Within ωB97M-V/SMD//B3LYP-D4 with no outer waters, the uncharged aqueous species [Ca(C6H6O7)(H2O)5] (dodecahedral, singlet, ligand bound by 1 alcohol OH and 2 carboxyl O, protonated at carboxyl O and coordinated alcohol O; ligand, in any protonation state: citrate) is found to have a lowest Ca–O(carboxyl) Wiberg bond index of 0.06, a highest Ca–O(carboxyl) Wiberg bond order of 0.07, a WBO(Ca–OH, ligand alcohol) of 0.04, a Ca–Ow Wiberg bond index (min) of 0.04 and a max. WBI(Ca–OH2) of 0.06.